DFT results

Compound	Symmetry	Theory	Result
Ag4BrCl2F	Pmn21	r2SCAN+rVV10	electron density-of-states effective mass 0.36 m_e; effective density of states for electrons at room temperature 5.5e+18 cm⁻³; splitting between the lowest and second-lowest conduction bands 1.11 eV; mh* 1.1 m_e; m*_DOS,h 3.4 m_e; effective DOS Nv (T = 300 K) 1.6e+20 cm⁻³
C₁₁H₁₂ClNO₃	P1̄	r2SCAN+rVV10	electron density-of-states effective mass 8.3 m_e; effective density of states for electrons at room temperature 6e+20 cm⁻³; splitting between the lowest and second-lowest conduction bands 0.02 eV; mh* 4.1 m_e; m*_DOS,h 7.3 m_e; effective DOS Nv (T = 300 K) 4.9e+20 cm⁻³
calcium fluoroberyllate	I4₁/a	DFT (r2SCAN)	electron density-of-states effective mass 0.57 m_e; effective density of states for electrons at room temperature 1.1e+19 cm⁻³; splitting between the lowest and second-lowest conduction bands 0.62 eV; mh* 9.8 m_e; m*_DOS,h 18 m_e; effective DOS Nv (T = 300 K) 2e+21 cm⁻³
AgTa₂F₁₁	Ibam	DFT (r2SCAN)	electron density-of-states effective mass 7.0 m_e; effective density of states for electrons at room temperature 4.6e+20 cm⁻³; splitting between the lowest and second-lowest conduction bands 0.00 eV; mh* 26 m_e; m*_DOS,h 15 m_e; effective DOS Nv (T = 300 K) 1.5e+21 cm⁻³
LiTl₂CrF₆	Fm3̄m	r2SCAN+U	electron density-of-states effective mass 1.8 m_e; effective density of states for electrons at room temperature 6.2e+19 cm⁻³; energy separation to the next conduction band of the same spin 0.38 eV; energy of the opposite-spin conduction band minimum above the CBM 0.82 eV; mh* 2.4 m_e; m*_DOS,h 3.4 m_e
NaSrVO₄	P2₁/c	DFT (r2SCAN)	electron density-of-states effective mass 19 m_e; effective density of states for electrons at room temperature 2e+21 cm⁻³; splitting between the lowest and second-lowest conduction bands 0.00 eV; mh* 4.3 m_e; m*_DOS,h 4.4 m_e; effective DOS Nv (T = 300 K) 2.3e+20 cm⁻³
Cs2SiSe4	C2/m	r2SCAN+rVV10	electron density-of-states effective mass 2.9 m_e; effective density of states for electrons at room temperature 1.3e+20 cm⁻³; splitting between the lowest and second-lowest conduction bands 0.13 eV; mh* 1.2 m_e; m*_DOS,h 3.1 m_e; effective DOS Nv (T = 300 K) 1.4e+20 cm⁻³
Cs₃PdH₅	P4/mbm	DFT (r2SCAN)	electron density-of-states effective mass 1.7 m_e; effective density of states for electrons at room temperature 5.3e+19 cm⁻³; splitting between the lowest and second-lowest conduction bands 0.00 eV; mh* 0.81 m_e; m*_DOS,h 0.78 m_e; effective DOS Nv (T = 300 K) 1.7e+19 cm⁻³
WMoSeS3	P3m1	r2SCAN+rVV10	electron density-of-states effective mass 1.3 m_e; effective density of states for electrons at room temperature 3.7e+19 cm⁻³; splitting between the lowest and second-lowest conduction bands 0.34 eV; mh* 0.91 m_e; m*_DOS,h 0.83 m_e; effective DOS Nv (T = 300 K) 1.9e+19 cm⁻³
Li₂VO₂(PO₄)	Pna2₁	DFT (r2SCAN)	electron density-of-states effective mass 12 m_e; effective density of states for electrons at room temperature 1.1e+21 cm⁻³; splitting between the lowest and second-lowest conduction bands 0.00 eV; mh* 8.3 m_e; m*_DOS,h 12 m_e; effective DOS Nv (T = 300 K) 1.1e+21 cm⁻³
AcPa₂NpO₈	I4̄m2	DFT (r2SCAN)	electron density-of-states effective mass 3.3 m_e; effective density of states for electrons at room temperature 1.5e+20 cm⁻³; energy separation to the next conduction band of the same spin 0.05 eV; mh* 6.3 m_e; m*_DOS,h 8.4 m_e; effective DOS Nv (T = 300 K) 6.1e+20 cm⁻³
PdTiO4	I41md	DFT (r2SCAN)	electron density-of-states effective mass 1.5 m_e; effective density of states for electrons at room temperature 4.6e+19 cm⁻³; splitting between the lowest and second-lowest conduction bands 0.21 eV; mh* 2.1 m_e; m*_DOS,h 3.2 m_e; effective DOS Nv (T = 300 K) 1.4e+20 cm⁻³